Crystal  Space group  Functional  Unscreened Drude plasma energy [eV]  Smallest eigenvalue of the unscreened plasma frequency tensor [eV]  Lowest plasmon frequency [eV]  Plasmonic quality factor −ε1/ε2 at 633 nm  Solar-weighted absorptance of an optically thick sample [%]  Fraction of daylight transmitted by a 10-nm-thick film [%]
Cu2NiGe  I4/mmm  DFT (r2SCAN)  7.08  5.72  17.68  0.70  31  29